Computed values

When Mo4ZnSnB4 [#121] is calculated with r²SCAN, the ΔHf is -0.37 eV/atom. When Ru7RhB16 [#44] is calculated with r²SCAN, the ΔHf is -0.28 eV/atom.